DFT results

DFT-HSE06 run on Co4CuPt [P-6] finished: DOS near E_F (about ±0.2 eV) = 0.372 states/eV per atom, spin polarization around the Fermi energy = -34.12 %, largest atomic spin magnetic moment = 2.180 μ_B
DFT (LDA) run on Pd3Ti [Pmmn] (remark: doubtful: the average over energy may be far from the value at the Fermi level itself, and can even change the other way) finished: DOS near E_F (about ±0.2 eV) = 0.495 states/eV per atom
DFT-PBEsol run on GaGeMn6 [P4/mmm] (remark: not the ground state) finished: DOS near E_F (about ±0.2 eV) = 1.218 states/eV per atom, spin polarization around the Fermi energy = 50.94 %, largest atomic spin magnetic moment = 1.618 μ_B, MAE (positive for easy axis) = 0.136 meV per atom, volumetric magnetocrystalline anisotropy K_mc (positive for easy axis, negative for easy plane) = 1.879 MJ/m³, M_orb for the most magnetic atomic species = 0.015 μ_B
r2SCAN+SOC run on N3Zr4 [C2/m] finished: DOS near E_F (about ±0.2 eV) = 0.360 states/eV per atom